{"compound": "first intermediate in the aqueous oxidation of the Si-Si bond of SiH2(OH)-SiH3 (a cluster model of silicon) by H2O2 with F⁻", "system": "3 further explicit waters, etchant at 1 mol/L, its parts already together, multistep oxidation; at this point: adduct", "method": "B3LYP-D4/C-PCM", "r(Si–Si_leaving) [Å]": 2.367}
{"compound": "second transition state in the aqueous cleavage of the Si-Si bond of SiH(NH2)2-SiH3 (a cluster model of silicon-rich nitride) by F⁻", "system": "3 further explicit waters, etchant at 1 mol/L, associative path; at this point: Si-Si breaks", "method": "B3LYP-D4/C-PCM", "r(Si–Si_leaving) [Å]": 3.144, "abs(ν_imag) [cm⁻¹]": 94}
{"compound": "second transition state in the aqueous cleavage of the Si-Si bond of Si(SiH3)2F-SiH3 (a cluster model of silicon) by water (helped by H3PO4)", "system": "3 further explicit waters, etchant at 1 mol/L, associative path; at this point: Si-Si breaks", "method": "B3LYP-D4/C-PCM", "r(Si–Si_leaving) [Å]": 3.575, "abs(ν_imag) [cm⁻¹]": 76}
{"compound": "second intermediate in the aqueous cleavage of the Si-Si bond of Si(OH)3-Si(GeH3)3 (a cluster model of SiGe) by HF2⁻", "system": "3 further explicit waters, etchant at 1 mol/L, associative path; at this point: with the bond broken and a new group on the center", "method": "B3LYP-D4/C-PCM", "r(Si–Si_leaving) [Å]": 4.373, "new Si–F bond length [Å]": 1.612, "angle subtended at the central atom by the added group and the leaving group [degrees]": 132}